tungstenite (WS2) [P63/mmc], complex formed by a substitutional C impurity at the S site and a substitutional C impurity at the S site, 2H polytype, at the measured lattice, charge -1, D3h symmetry, local vibrational mode: the 5th highest of 5, mostly of atoms other than the defect's C and C, in a phonon gap by r2SCAN meta-GGA -> mode KE fraction on one W at 2.03 Å from defect C (max. of 3 values) 0.27, squared amplitude of the normalized mass-weighted eigenvector on a W atom 2.03 Å from the defect C, 2nd largest of 3 such values 0.27, 3rd largest fractional contribution to the mode kinetic energy among the 3 W neighbors 2.03 Å away from the C of the defect 0.25
zinc-blende GaAs [F-43m], B on As's site, charge -2, Td symmetry, local vibrational mode: the only one, 3-fold degenerate by r2SCAN meta-GGA -> mode kinetic energy fraction on the defect B 0.93
zinc-blende InP [F-43m], O on P's site next to O on P's site, charge 0, C2v symmetry, local vibrational mode: the 5th highest of 5, shared by the defect's O and O, in a phonon gap by r2SCAN meta-GGA -> mode kinetic energy fraction on the second of the defect's two O atoms 0.44, KE(O)/KE(mode) for one of the defect's two O atoms 0.37, KE(In)/KE(mode) for In at 2.23 Å from defect O (maximum over 4 such atoms) 0.02, KE(In)/KE(mode) for In at 2.23 Å from defect O (2nd highest ratio of 4 such atoms) 0.02, KE(In)/KE(mode) for In at 2.23 Å from defect O (3rd highest ratio of 4 such atoms) 0.02, mode kinetic energy fraction on the 4th largest contributor of the 4 In neighbours 2.23 Å from the defect's O 0.02
wurtzite GaN [P63mc], Mn on Ga's site next to interstitial Be, charge +1, Cs symmetry, local vibrational mode: the 5th highest of 7, in a phonon gap by r2SCAN meta-GGA -> mode kinetic energy fraction on the defect Be 0.50, normalized kinetic energy distribution (KED) weight in the mode for a neighboring N atom 1.73 Å away from the defect's Be 0.17, mode kinetic energy fraction on N at 1.66 Å from the defect Be atom (higher value of 2 such neighbors) 0.07, mode kinetic energy fraction on N at 1.66 Å from the defect Be atom (lower value of 2 such neighbors) 0.05, fractional contribution to the mode kinetic energy from a Ga neighbour 2.27 Å away from the Be of the defect 0.04, fractional contribution to the mode kinetic energy from a Ga neighbour 2.26 Å away from the Be of the defect 0.04
4H-SiC, complex formed by a substitutional B impurity at the Si site and a substitutional B impurity at the Si site, 4H polytype, charge 0, C1 symmetry, local vibrational mode: the 2nd highest of 4, mostly of atoms other than the defect's B and B, in a phonon gap by r2SCAN meta-GGA -> fractional contribution to the mode kinetic energy from a C neighbour 1.71 Å away from the B of the defect 0.27, fractional contribution to the mode kinetic energy from a C neighbour 1.72 Å away from the B of the defect 0.17, fractional contribution to the mode kinetic energy from a C neighbour 1.97 Å away from the B of the defect 0.13, fractional contribution to the mode kinetic energy from a C neighbour 1.60 Å away from the B of the defect 0.03, mode kinetic energy fraction on the defect B with the shorter nearest-neighbor B–C distance 0.02
zinc-blende GaSb [F-43m], vacancy of Ga next to interstitial H, charge -2, C3v symmetry, local vibrational mode: the highest of 2, mainly a stretch of Sb-H by r2SCAN meta-GGA -> mode kinetic energy fraction on the defect H 0.99, displacement angle θ relative to ⟨111⟩ (defect H) 0 deg
2H-WSe2 [P63/mmc], N on Se's site next to N on Se's site, 2H polytype, at the measured lattice, charge 0, Cs symmetry, local vibrational mode: the 8th highest of 8, mostly of atoms other than the defect's N and N, in a phonon gap by r2SCAN meta-GGA -> mode kinetic energy fraction on the 2nd-largest contributor of 3 nearby Se atoms 0.03, mode kinetic energy fraction on the 3rd-largest contributor of 3 nearby Se atoms 0.03
cubic CaF2, substitutional O impurity at the F site, charge -1, Td symmetry, local vibrational mode: the only one, 3-fold degenerate by r2SCAN meta-GGA -> mode kinetic energy fraction on the defect O 0.65, fraction of the mode's kinetic energy on a Ca atom 2.21 Å from the defect's O atom (larger fraction of 2 such atoms) 0.03, fraction of the mode's kinetic energy on a Ca atom 2.22 Å from the defect's O atom (larger fraction of 2 such atoms) 0.02, mode KE fraction on one Ca at 2.22 Å from defect O (lower of 2 values) 0.02, mode KE fraction on one Ca at 2.21 Å from defect O (lower of 2 values) 0.02
wurtzite ZnO [P63mc], Cu on Zn's site next to Si on Zn's site, charge +2, C1 symmetry, local vibrational mode: the highest of 4, mainly a stretch of O-Si by r2SCAN meta-GGA -> normalized kinetic energy distribution (KED) weight in the mode for a neighboring O atom 1.64 Å away from the defect's Si 0.53, mode kinetic energy fraction on the defect Si 0.43, vibration angle of the defect's Si atom with respect to the c-axis 70 deg
tetragonal TiSrO3, complex formed by interstitial H and a substitutional Al impurity at the Ti site, charge 0, C1 but nearly Cs symmetry, local vibrational mode: the 3rd highest of 3, a bend or wag of H across its bond to O by r2SCAN meta-GGA (remark: the perfect host has unstable modes in r2SCAN; may lie within the host's longitudinal optical band) -> mode kinetic energy fraction on the defect H 0.52, fractional contribution of a nearby oxygen atom to the kinetic energy of the mode (greater of 2 such contributions) 0.15, fractional contribution to the mode kinetic energy from a Ti neighbour 2.22 Å away from the H of the defect 0.05, normalized kinetic energy distribution (KED) weight in the mode for a neighboring O atom 0.97 Å away from the defect's H 0.03, mode kinetic energy fraction on the smaller contributor of 2 nearby O atoms 0.02, vibration angle of the defect's H atom with respect to the c-axis 9 deg
sinoite (Si2N2O), complex formed by a N antisite on the O site and a substitutional B impurity at the Si site, charge +2, C1 symmetry, local vibrational mode: the 2nd highest of 2 by r2SCAN meta-GGA (remark: the ground state's spin is unsure) -> fraction of the mode's kinetic energy on one N atom 1.28 Å from the defect N atom 0.44, mode kinetic energy fraction on the defect N 0.36, mode kinetic energy fraction on the defect B 0.10, normalized kinetic energy distribution (KED) weight in the mode for a neighboring N atom 1.38 Å away from the defect's B 0.07
zincblende ZnTe, complex formed by a substitutional P impurity at the Te site and a substitutional Cl impurity at the Te site, charge 0, Cs symmetry, local vibrational mode: the 8th highest of 9, mostly of atoms other than the defect's P and Cl, in a phonon gap by r2SCAN meta-GGA -> fraction of the mode's kinetic energy on a Zn atom 2.33 Å from the defect's P atom (larger fraction of 2 such atoms) 0.14, fractional contribution to the mode kinetic energy from a Zn neighbour 2.56 Å away from the Cl of the defect 0.10, mode KE fraction on one Zn at 2.33 Å from defect P (lower of 2 values) 0.06, largest single-atom fractional contribution to the kinetic energy of the mode among 3 nearby tellurium atoms 0.06, fractional contribution to the mode kinetic energy from a Zn neighbour 2.34 Å away from the P of the defect 0.06, fractional contribution to the mode kinetic energy from a Zn neighbour 2.62 Å away from the Cl of the defect 0.04
wurtzite AlN, complex formed by a native N interstitial and a substitutional B impurity at the Al site, charge +1, Cs symmetry, local vibrational mode: the 2nd highest of 2, mostly of atoms other than the defect's N and B, in a phonon gap by r2SCAN meta-GGA (remark: the ground state's spin is unsure) -> mode kinetic energy fraction on N at 1.61 Å from the defect B atom (higher value of 2 such neighbors) 0.19, normalized kinetic energy distribution (KED) weight in the mode for a neighboring N atom 1.64 Å away from the defect's B 0.18, mode kinetic energy fraction on N at 1.61 Å from the defect B atom (lower value of 2 such neighbors) 0.11, mode kinetic energy fraction on the defect B 0.02